Simulation summary

Compound  Symmetry  Case  Theory  Remark  Result
molybdenum  No. 229  free-standing 1.78 nm thick (110) film, 8 atomic layers, with 7.1 F atoms/nm² adsorbed in an ordered layer on the top face  r²SCAN  -  geometry-optimised interlayer separation (layers 1 and 2 from the top) 2.182 Å; geometry-optimised interlayer separation (layers 2 and 3 from the top) 2.243 Å; geometry-optimised interlayer separation (layers 3 and 4 from the top) 2.231 Å
non-crystalline Si₃N₄ with 4.3 surface NH₂ and 4.3 surface NH per square nanometer  -  reaction N-[C2H6ClSi]* + Ru(EtCp)2 → N-Ru(EtCp)* + [C2H6ClSi]EtCp (Ru(EtCp)2 = bis(ethylcyclopentadienyl)ruthenium) at a full inhibitor layer of dichlorodimethylsilane (bound by SiMe2Cl2 + H* → SiC2H6Cl* + HCl; 2.6 per nm²), 1.16 nm² cell, gas at 10 Pa  transition-state theory on ωB97M-V//r2SCAN+rVV10  not checked against measurements; from a constrained structure, not a true saddle; its edge-sharing tetrahedra may be unusually reactive; one patch of a glass that a learned potential made; the slab has a lower form; with estimated vibrations  log10 of the rate constant from the adsorbed state in s⁻¹ at 250 °C -47.0